DFT results

Ga₆Sc₅Y [Immm] by r2SCAN => absorption of a small sphere in water (400 to 700 nm) 13 μm²/μm³, absorption of a small sphere in water (700 to 1350 nm) 3.4 μm²/μm³